Simulation summary

compound  case  method  remark  result
orthorhombic Co2Si(100)/monoclinic TaS3(10-1) junction  -  r2SCAN+rVV10  -  work of separation 2.10 J/m²; shortest distance across 2.04 Å; contact potential -0.82 eV
phosphorus replacing silicon at the interface between PtSi(110) and Si(111)  0.65 × 10¹⁴ atoms per square centimeter  r²SCAN  the Fermi level reaches a band edge; an idealized interface; this method failed its lab check  shift of the electron barrier (doped less clean) -0.21 eV
orthorhombic NiSi(001)/cubic ZnSe(110) junction  -  r2SCAN+rVV10  -  shortest distance across 2.32 Å; interface dipole -0.37 eV
Ca(111) on YF3(010) (β-YF3 structure)  -  r2SCAN+rVV10 with HSE06 band edges  -  electron barrier 2.29 eV